{"compound": "Ni0.25Cu0.75WO4", "space_group": "P2/c", "system": "chemically disordered alloy", "method": "r2SCAN+U", "remark": "The cell didn't keep the structure that is given, since it was strained by 5%, so its values are those of a distorted form", "formation enthalpy [eV per atom]": -1.78}
{"compound": "MgO", "system": "nearest-neighbor N_O–Na_Mg pair", "method": "HSE06 hybrid DFT", "remark": "N_O–Na_Mg(+4) may not be converged", "transition level (4+/3+) above Ev [eV]": 0.21, "transition level (4+/3+) below Ec [eV]": 6.34}
{"compound": "Y3Ir2PdSn3", "space_group": "P-62m", "system": "(10-10) slab, Sn-terminated, with Ir beneath", "method": "r2SCAN meta-GGA", "WF [eV]": 4.48}
{"compound": "BaMg(CO3)2", "space_group": "R-3c", "system": "La on Ba's site", "method": "DD-RSH-CAM", "triple acceptor level (2-/3-) above Ev [eV]": 7.91, "triple acceptor level (2-/3-) below Ec [eV]": 1.16}
{"compound": "L12 NbZn3", "system": "(1 0 0) slab, terminated by 2 Zn, with NbZn beneath", "method": "r2SCAN meta-GGA", "WF [eV]": 3.26}
{"compound": "Y3CuSiS7", "space_group": "P63", "system": "(11-20) surface, ending in Y over YS, from the bulk band edges", "method": "r2SCAN meta-GGA", "electron affinity (EA) [eV]": 2.47}
{"compound": "HgAl2S4", "space_group": "I-4", "system": "(0 0 1) slab, terminated by a half layer of Al, with 2 S beneath, from the bulk band edges", "method": "r2SCAN meta-GGA", "electron affinity (EA) [eV]": 5.09}
{"compound": "MgZnSe2", "space_group": "Pmn21", "system": "N_Se, site 2a at 0 0.87 0.24, in the growth that favours it most", "method": "r2SCAN+rVV10 with HSE06 band edges", "remark": "further charges may be stable", "E_f(q = +3, EF = E_VBM) [eV]": 3.29, "E_f(q = +1, EF = E_VBM) [eV]": 3.00, "E_f(q = 0, EF = E_VBM) [eV]": 2.48, "E_f(q = -1, EF = E_VBM) [eV]": 2.96}